Compound; System; Method; Remark; ¹⁷O quadrupole coupling C_Q (eQV_zz/h) [MHz]
amorphous In-Ga oxide (In:Ga = 1:5); "O atom (bonded to 2 In and 2 Ga; 3.27 Å from the defect) at interstitial H (charge +1; as a hydroxyl; nearest metals Ga at 2.3 Å, Ga at 2.5 Å, In at 2.5 Å, Ga at 2.6 Å and Ga at 3.0 Å)"; HSE06 on r²SCAN geometries; "such values missed their lab check; a learned potential made the glass"; 4.06